r2SCAN meta-GGA run on GaN (gallium mononitride), Be–Zn defect pair (Be_i–Zn_Ga), q = +1 finished: Bader charge of N (one atom 3.0 Å from the defect's centre) = -1.61 e, Bader charge of Ga (one atom 3.2 Å from the defect's centre) = 1.63 e, Bader charge of Ga (one atom 3.8 Å from the defect's centre) = 1.60 e, Bader charge of Ga (mean over 3 atoms 3.9 Å from the defect's centre) = 1.62 e, Bader charge of Ga (one atom 4.8 Å from the defect's centre) = 1.62 e
r2SCAN on r2SCAN+rVV10 geometries run on pristine AlN (10-10) facet, surface N atom (bonded to 3 Al, and to B of the adsorbate; level with the adsorbate-free surface's top heavy atom) beside reacted B2H6 (rearranged), surface coverage 1.08 nm⁻² (remark: other products may be lower) finished: Bader charge of N (ground state) = -2.36 e, Bader charge of N (with the core hole, counting its charge) = -1.75 e
r2SCAN on r2SCAN+rVV10 geometries run on OH- and NH-covered beta-phase Si3N4(0001) (6.0 and 6.0 per nm², respectively), N atom (in C8H25N4Ti; bonded to 2 C and Ti; one of 3 alike) of reacted Ti(NMe2)4 (turned into C8H25N4Ti (with H from the slab, on O)), surface coverage 0.67 nm⁻² (remark: the surface is metastable, as it has a lower form; other products may be lower) finished: Bader charge of N (ground state) = -1.23 e, Bader charge of N (with the core hole, counting its charge) = -1.18 e, adsorbate's gain of Bader electrons with the core hole (which overstates the charge transfer) = 0.09, range of the initial-state N 1s shifts over the like atoms (highest less lowest) = 0.35 eV
r2SCAN on r2SCAN+rVV10 geometries run on (111)-oriented TiN with one NH on every N site of the next growth layer, surface N atom (bonded to 3 Ti, and to Ti of the adsorbate; 0.1 Å above the adsorbate-free surface's top heavy atom) beside the adsorbed product of the step N-TiCl3* + H → N-TiCl2* + HCl (earlier: TiCl4 binds at N-H and loses Cl as HCl), surface coverage 1.08 nm⁻² (remark: an idealized termination; the product may have lower forms) finished: Bader charge of N (ground state) = -1.48 e, Bader charge of N (with the core hole, counting its charge) = -1.30 e